We ran optB88-vdW//r²SCAN+rVV10 on HfCl4 adsorbed on a full inhibitor layer of bis(dimethylamino)dimethylsilane (bound by SiMe2(NMe2)2 + H* → SiC4H12N* + C2H7N; 2.1 per nm²) on amorphous SiO2 with 4.1 OH per 100 Å² of surface (1.45 nm² surface unit cell) (remark: not checked against measurements; one patch of a glass that a learned potential made; the slab has a lower form) and found that its ΔE_ads for the molecularly adsorbed state (negative = stable) is -1.00 eV.
We ran r²SCAN+rVV10 on H2 adsorbed on a full inhibitor layer of (dimethylamino)trimethylsilane (bound by SiMe3(NMe2) + H* → SiC3H9* + C2H7N; 2.7 per nm²) on amorphous Al2O3 with 7.2 OH per 100 Å² of surface (1.11 nm² surface unit cell) (remark: this method missed its lab check on layers' densities and losses; one patch of a glass that a learned potential made; the slab has a lower form) and found that its ΔE_ads for the molecularly adsorbed state (negative = stable) is -0.11 eV.
We ran r²SCAN+rVV10 on methanesulfonic acid adsorbed on bare ruthenium(0001) (1.01 nm² surface unit cell) (remark: a lower, reacted state exists) and found that its ΔE_ads for the molecularly adsorbed state (negative = stable) is -1.14 eV.
We ran r²SCAN+rVV10 on tetrakis(dimethylamido)hafnium adsorbed on a full inhibitor layer of p-toluidine (bound by toluidine → C7H8N* + ½ H2; 2.0 per nm²) on bare tungsten(110) (1.48 nm² surface unit cell) (remark: not checked against measurements) and found that its ΔE_ads for the molecularly adsorbed state (negative = stable) is -0.98 eV.
When MoO2Cl2 adsorbed on a full inhibitor layer of benzenethiol (bound by PhSH + NH2* → C6H5S* + NH3; 3.4 per nm²) on a-Si3N4 surface bearing 4.3 NH2 groups and 4.3 NH groups per nm² (1.16 nm² surface unit cell) is calculated with optB88-vdW//r²SCAN+rVV10 (remark: not checked against measurements; one patch of a glass that a learned potential made; the slab has a lower form), the ΔE_ads for the molecularly adsorbed state (negative = stable) is -0.63 eV.
We ran optB88-vdW//r²SCAN+rVV10 on trimethylgallium adsorbed on bare TiN(100) (1.16 nm² cell) (remark: not checked against measurements) and found that its ΔE_ads for the molecularly adsorbed state (negative = stable) is -1.33 eV.